Compound  Space group  Theory  Result  expt.
MoFePt<sub>2</sub>  I4/mmm, no. 139  r2SCAN  largest atomic moment 3.08 μB; magnetisation 0.40 T; size of the spin polarisation at Fermi level 30 %; lead of parallel spins over the best other order 104 meV per magnetic atom  -
Cu<sub>2</sub>Mg<sub>3</sub>O<sub>5</sub>  C2/m, no. 12  r2SCAN+U  calculated band gap 2.06 eV  -
Bi<sub>2</sub>VTe<sub>5</sub>  P4/mmm, no. 123  r2SCAN+rVV10  net moment 0.37 μB per atom  -
TiMn<sub>3</sub>RuP<sub>4</sub>  P2<sub>1</sub>/m, no. 11  r2SCAN+rVV10  volume 14.1 Å³ per atom  -
Cr<sub>2</sub>GaN MAX phase  -  PBEsol  calculated band gap 0.00 eV  -
MgO  Fm-3m  r2SCAN+rVV10  density 3.62 g/cm³; cohesive energy 5.36 eV/atom  density = 3.58 g/cm³ (magnesia), cohesive energy = 1000 kJ/mol (enthalpy of atomization)
RaCu2O3  I41/amd  r2SCAN+U  volume 14.9 Å³ per atom  -
CsLiMgH4  P-6  r2SCAN  density 2.29 g/cm³; energy above competing phases 39 meV/atom; cohesive energy 2.24 eV/atom  -